First-principles data

DFT-PBEsol gives Ge at the Si position in FeSi-type RuSi (substituted fraction x = 1/16) a cell parameter a of 4.698 Å, an avg. dopant–NN distance (13 neighbors) of 2.726 Å and a change in average atomic volume of 0.624 %. DFT-r2SCAN predicts that Ge at the Al position in cubic AgAlCl6Cs2 in Fm-3m (substituted fraction x = 1/4) has a cell parameter a of 10.27 Å, an avg. dopant–NN distance (6 neighbors) of 2.509 Å and a change in average atomic volume of 1.112 %. rev-vdW-DF2 predicts that Cl at the Se position in hexagonal NbS2Se2W in P-6m2 (12.5% Cl-doped) has a cell parameter a of 3.287 Å, a unit cell dimension c of 12.66 Å, an avg. dopant–NN distance (3 neighbors) of 2.540 Å and a change in average atomic volume of -0.634 %. DFT-r2SCAN predicts that Sb at the Ta position (site 1 of 5) in monoclinic N6NbTa5 in Pm (substituted fraction x = 1/10) has a cell parameter a of 5.265 Å, a b lattice parameter of 2.890 Å, a unit cell dimension c of 9.140 Å, an avg. dopant–NN distance (3 neighbors) of 2.236 Å and a change in average atomic volume of 1.796 %.